formula; symmetry; method; average nearest-neighbor distance around Zn (CN = 6) [Å]
orthorhombic ZnCd5SnO8; Immm, no. 71; HSE06 hybrid DFT; 2.254